monoclinic HfO₂ (P2₁/c, #14), yttrium-niobium pair (YHf–NbHf), charge 0, atom: Nb with 7 O at 1.89 to 2.25 Å, part of the defect / HSE06 ΔSCF on r²SCAN geometries (remark: such values missed their lab check, which had only other elements) / ΔE_B(Nb 3d) relative to Nb_Hf (q = +1) -0.31 eV
2H-WS2 (P63/mmc), N on S's site next to Nb on W's site, 2H polytype, at the measured lattice, charge 0, atom: Nb with 1 N at 2.03 Å and 5 S at 2.45 to 2.48 Å, part of the defect / PBEsol ΔSCF on r²SCAN geometries (remark: such values missed their lab check, which had only other elements) / ΔE_B(Nb 3d) relative to Nb_W (q = -1) 0.42 eV